Y2Co5P2 (P4/mmm) by r2SCAN (remark: doubtful) => formation energy -0.48 eV per atom
InCdGaF6 (P312) by PET-MAD-S 1.6 (machine-learned potential) => shear modulus (Hill average) 9.01 GPa, Young's modulus (Hill average) 24.95 GPa, elastic constant C11 71.63 GPa, elastic constant C12 53.60 GPa, elastic constant C13 24.90 GPa, elastic constant C33 30.94 GPa
Mg5Zn (Pmma) by LDA (VWN) => density of states within about 0.4 eV of the Fermi level 0.371 states/eV per atom
Sr2CrTaO6 (P4/mcc) by evGW0@r2SCAN (remark: not the ground state) => median energy of the optical transitions 9.383 eV
Ca2PdAu3Al2 (P3m1) by r2SCAN => formation energy -0.73 eV per atom
ordered Cd0.6Hg0.4S0.2Te0.8 (R3m) by r2SCAN => formation energy -0.42 eV per atom
SnGe11 (C222), -1.5% biaxial strain parallel to (010) by HSE06 => computed band gap 0.51 eV
Ni2AgCuSn4 (P-3m1) by LAK => computed band gap 0.00 eV
ReSnS2Se2 (P-3m1) by rVV10 (remark: without LO-TO splitting) => highest zone-center phonon 330 cm⁻¹
K3VTe4 (I-43m) by PBEsol => electron effective mass 0.65 electron masses
rutile VO2 (P42/mnm), +3.6% shear strain between [110] and [001] by LDA => density of states within about 0.2 eV of the Fermi level 0.575 states/eV per atom, spin polarisation near the Fermi level 72.98 %, largest spin moment on one atom 0.949 μB
Cd4SSe3 (P3m1) by r2SCAN+rVV10 => computed band gap 1.09 eV